First-principles data

* Pd2Si (P-62m), Hf on Si's site, the lowest of the inequivalent sites, rich limits set by the pure elements or spontaneous vacancies, ignoring other compounds: PBEsol on r2SCAN geometries (remark: not checked against measurements) heat of solution of bulk hafnium at the Pd-rich limit -1.69 eV, heat of solution of bulk hafnium at the Si-rich limit 0.60 eV
* amorphous HfO2 with one added Ti atom, charge q = +2, EF − E_VBM = Eg/2, mean of the per-cell minimum-energy sites: r2SCAN (remark: not checked against measurements; a learned potential made the glass; an electronic state is unsure; the glass settled further in some cells) incorporation energy with respect to bulk Ti -1.92 eV, solution energy referenced to the isolated Ti atom -6.57 eV
* TiSi (Pnma), interstitial I, most stable site, I taken from HI with release of H2: PBEsol on rescaled r2SCAN geometries (remark: not checked against measurements; the lowest interstitial has a host atom off its site, which may take a high barrier to reach; in the undisturbed crystal it would dissolve less, bind to vacancies much more strongly and perhaps move faster; the small cell strains the interstitial, raising its energy) solution energy without ZPE correction 7.46 eV, solution energy including r2SCAN zero-point energy 7.48 eV
* Ta2C (tantalum hemicarbide) (P-3m1, no. 164), Ge_Ta center, chemical-potential range limited by precipitation of the pure elements or by vacancies forming spontaneously, without other compounds as competing phases: r2SCAN (remark: not checked against measurements) heat of solution of bulk germanium at the Ta-rich limit 3.53 eV, heat of solution of bulk germanium at the C-rich limit 2.43 eV
* Ni3Si (trinickel silicide) (Pm-3m, no. 221), Cl bound to the Ni vacancy, Cl with 4 Ni and 4 Si neighbors, including Ni vacancy formation, chemical potentials from gaseous Cl2 for Cl and the pure element for Ni: r2SCAN (remark: not checked against measurements) solution energy without ZPE correction 4.00 eV, solution energy E_sol including zero-point energy 4.04 eV
* TiC (Fm-3m), N trapped at a vacancy of C, N next to 6 Ti, including the vacancy's formation, N taken from N2 gas, removed C referred to the pure element: r2SCAN (remark: not checked against measurements) solution energy without ZPE correction -2.22 eV, solution energy E_sol including zero-point energy -2.20 eV
* MoC (molybdenum monocarbide) (P-6m2, no. 187), In_Mo center: PBEsol on r2SCAN geometries (remark: not checked against measurements) In impurity formation energy, referenced to bulk In and bulk Mo 5.23 eV
* Mo2C (dimolybdenum carbide) (Pbcn, no. 60), F bound to the C vacancy, F coordinated by 4 Mo and 2 C, vacancy formation energy included, F referenced to F2 gas and removed C to elemental C: PBEsol on rescaled r2SCAN geometries (remark: not checked against measurements) solution energy without ZPE correction 1.13 eV, solution energy including r2SCAN zero-point energy 1.19 eV